formula	case	theory	remark	adsorption energy before reaction (negative if bound) [eV]	reaction energy (from the separated reactants to the separated products) [eV]	reaction energy (from the separated reactants to the adsorbed products, before desorption) [eV]	desorption energy of the gaseous product [eV]
α-cristobalite SiO2(101) with 4.9 single silanols per nm²	reaction O-Zr(C5H5)(NMe2)(OH)* + H2O → O-Zr(C5H5)(OH)2* + HNMe2 (co-reactant's ligand exchange; following O-H* + ZrCp(NMe2)3 → O-Zr(C5H5)(NMe2)2* + HNMe2 and then O-Zr(C5H5)(NMe2)2* + H2O → O-Zr(C5H5)(NMe2)(OH)* + HNMe2; the grafted Zr is bonded to one O of the surface), 1.63 nm² cell	r2SCAN+rVV10	not checked against measurements	-0.78	-0.53	-1.39	0.86